{"formula": "aluminum nitride AlN", "sg": "R3m", "xc": "HSE06+BSE", "refractive index at 589 nm with excitons": 2.112, "measured": "AlN (P63mc): refractive index 2.19 (at 589 nm)"}
{"formula": "intermetallic Hf3TiNi6", "sg": "Amm2", "xc": "PET-OMat-S (machine-learned potential)", "formation energy [eV/atom]": -0.45}
{"formula": "sodium scandium manganese oxide Na2ScMnO4", "sg": "P2/m", "xc": "PBEsol", "formation energy [eV/atom]": -2.30}
{"formula": "AlAuBrI3", "sg": "P1", "xc": "vdW-DF2", "remark": "doubtful: this method may have relaxed the cell to another structure than the given one", "volume [Å³/atom]": 42.9}
{"formula": "intermetallic LuMn2Sn2", "sg": "I4/mmm", "case": "biaxial ε∥ = -4.5%, (100) plane", "xc": "MS0", "remark": "not the ground state", "calculated band gap [eV]": 0.00}
{"formula": "Ag6AsPO8", "sg": "R3", "case": "-1.5% biaxial strain in the (10-10) plane", "xc": "r²SCAN", "energy relative to the unstrained cell [meV/atom]": 0.958, "mean in-plane stress, positive in tension [GPa]": -0.578}
{"formula": "Y4SeTe2", "sg": "R-3m", "xc": "r2SCAN+D3(BJ)-ATM", "formation energy [eV/atom]": -1.46}
{"formula": "Mo3Cd", "sg": "Pm-3n", "xc": "PBEsol", "bulk modulus [GPa]": 229}
{"formula": "rubidium uranium bromide Rb2UBr6", "sg": "Fm-3m", "case": "biaxial ε∥ = +4.5%, (001) plane", "xc": "PET-OMat-S (machine-learned potential)", "energy relative to the unstrained cell [meV/atom]": 4.792, "mean in-plane stress, positive in tension [GPa]": 0.377}
{"formula": "Hf3ZrO2", "sg": "C2/m", "xc": "r²SCAN", "volume [Å³/atom]": 15.4}
{"formula": "In5PAs4", "sg": "I4/mmm", "xc": "LAK", "calculated band gap [eV]": 0.00}
{"formula": "copper indium telluride CuInTe2", "sg": "Pmn2_1", "case": "biaxial ε∥ = -3%, (001) plane", "xc": "HISS", "calculated smallest direct gap [eV]": 0.727, "energy relative to the unstrained cell [meV/atom]": 11.14, "mean in-plane stress, positive in tension [GPa]": -2.018, "measured": "unstrained CuInTe2 (chalcopyrite, I-42d): band gap 0.95 eV (298 K)"}
{"formula": "intermetallic UPtGa", "sg": "P-62m", "xc": "LDA", "magnetic moment [μB/atom]": 0.63, "measured": "saturation moment per atom 0.4 μB (Fe2P type, polycrystal, 4.2 K, spontaneous moment)"}
{"formula": "iridium tin telluride IrSnTe4", "sg": "P2/m", "xc": "HSE06+D3(BJ)", "volume [Å³/atom]": 25.3}
{"formula": "MoZrSe2Te2", "sg": "P2/m", "xc": "PBEsol+SOC", "magnetic moment [μB/atom]": 0.00}
{"formula": "potassium iron oxide K6Fe2O5", "sg": "Cm", "case": "+1.6% uniaxial deformation along [001]", "xc": "PBEsol0", "magnetic moment [μB/atom]": 0.00}
{"formula": "niobium gallium carbide Nb5Ga2C3", "sg": "R-3m", "xc": "PET-OMat-S (machine-learned potential)", "shear modulus (Hill average) [GPa]": 104.4, "Young's modulus (Hill average) [GPa]": 263.9, "elastic constant C11 [GPa]": 312.0, "elastic constant C12 [GPa]": 102.6, "elastic constant C13 [GPa]": 142.0, "elastic constant C33 [GPa]": 279.5}
{"formula": "silver bismuth selenide Ag3BiSe4", "sg": "Pc", "xc": "SOGGA", "remark": "doubtful: it includes the strain energy of another functional's geometry", "formation energy [eV/atom]": 0.03}
{"formula": "gamma-AlTi", "sg": "P4/mmm", "case": "shear strain of +3% between the [110] and [001] directions", "xc": "v2-sregTM", "calculated band gap [eV]": 0.00, "measured": "unstrained AlTi (phase not stated): band gap 0 eV (metallic, no gap)"}
{"formula": "cobalt platinum germanide Co3PtGe4", "sg": "C2/m", "case": "in the unit cell of Co3NiGe4", "xc": "HSE06", "density of states within about 0.2 eV of the Fermi level [states/eV per atom]": 0.229}
{"formula": "MnSc2TeO8", "sg": "Cmmm", "case": "alternating spin-up and spin-down (001) planes", "xc": "TPSSh", "onset of strong absorption (10 per μm) [eV]": 3.308, "reflectance at 589 nm [%]": 16.33, "refractive index at 589 nm": 2.357, "extinction coefficient at 589 nm": 0.001, "refractive index at 193 nm": 2.065, "extinction coefficient at 193 nm": 0.855}
{"formula": "SnPd2SbBi2", "sg": "Cm", "xc": "PET-MAD-S 1.6 (machine-learned potential)", "remark": "doubtful: it relaxed to a cell whose proportions differ from the given one's by over 8%", "shear modulus (Hill average) [GPa]": 13.10, "Young's modulus (Hill average) [GPa]": 36.51, "Poisson's ratio (Hill average)": 0.393, "longitudinal speed of sound in a polycrystal [km/s]": 2.815, "transverse speed of sound in a polycrystal [km/s]": 1.181, "elastic Debye temperature [K]": 134.8}
{"formula": "PdAu4Ag3", "sg": "I4/mmm", "case": "+2.4% biaxial strain in the (001) plane, other dimensions held", "xc": "r²SCAN", "mean distance to the nearest neighbour [Å]": 2.909, "shortest distance from Au to its first shell of neighbours [Å]": 2.898, "longest distance from Au to its first shell of neighbours [Å]": 2.961}
{"formula": "zirconium titanium vanadium nitride ZrTiVN3", "sg": "P3m1", "xc": "PBEsol", "volume [Å³/atom]": 9.8}